Simulation summary

Calculations on N substituting for O next to Sc substituting for Zr in monoclinic ZrO₂ (charge +1, spin 1/2, on the O site with 3 Zr at a mean 2.09 Å, about C1 symmetry, nucleus: O with 1 N at 1.38 Å, 1 Sc at 2.27 Å and 2 Zr at 2.28 Å, 1.38 Å from the atom with the most spin) with HSE06 yield a ¹⁷O A-tensor eigenvalue of smallest magnitude of 8.04 MHz, a ¹⁷O A-tensor eigenvalue of intermediate magnitude of 11.6 MHz, a ¹⁷O HFC principal value A_ii (greatest in magnitude) of -55.9 MHz and a core-polarization contribution to the ¹⁷O isotropic hyperfine coupling constant of 16.1 MHz.

With HSE06, we obtain for Al substituting for Zr next to W substituting for Hf in HfZrO₄ (hafnium zirconium oxide) (Pc, no. 7) (polar orthorhombic phase, Hf and Zr in alternate (001) planes, charge -2, spin 3/2, about C1 symmetry, nucleus: O with 1 Al at 1.87 Å, 1 W at 2.09 Å and 1 Zr at 2.15 Å, 2.09 Å from the atom with the most spin) a ¹⁷O A-tensor eigenvalue of smallest magnitude of 1.78 MHz, a ¹⁷O A-tensor eigenvalue of intermediate magnitude of -5.30 MHz, a ¹⁷O HFC principal value A_ii (greatest in magnitude) of -9.30 MHz and a core-polarization contribution to the ¹⁷O isotropic hyperfine coupling constant of 2.40 MHz.

Calculations on C substituting for O next to Ca substituting for Al in α-Al₂O₃ (charge 0, spin 1/2, about C1 symmetry, nucleus: O with 1 C at 1.51 Å and 3 Al at 1.86 to 2.20 Å, 1.51 Å from the atom with the most spin) with HSE06 (remark: this charge is never the stable one) yield a ¹⁷O A-tensor eigenvalue of smallest magnitude of 2.35 MHz, a ¹⁷O A-tensor eigenvalue of intermediate magnitude of 4.43 MHz, a ¹⁷O HFC principal value A_ii (greatest in magnitude) of -28.4 MHz and a core-polarization contribution to the ¹⁷O isotropic hyperfine coupling constant of 6.76 MHz.

Calculations on interstitial Rh in m-HfO₂ (charge 0, spin 1/2, about C1 symmetry, nucleus: O with 3 Hf at 2.09 to 2.15 Å and 1 Rh at 2.17 Å, 2.17 Å from the atom with the most spin) with HSE06 (remark: this charge is never the stable one) yield a ¹⁷O A-tensor eigenvalue of smallest magnitude of -23.1 MHz, a ¹⁷O A-tensor eigenvalue of intermediate magnitude of -23.3 MHz, a ¹⁷O HFC principal value A_ii (greatest in magnitude) of -50.1 MHz and a core-polarization contribution to the ¹⁷O isotropic hyperfine coupling constant of 6.59 MHz.